First-principles data

crystal; space group; case; functional; E_vac − E_VBM [eV]
hexagonal ZnWN2(11-20) slab; P63/mmc; film thickness 4.3 Å; LDA; 4.43
orthorhombic MgZn2S2Te(100) slab; Imm2; film thickness 4.0 Å; PBEsol; 5.38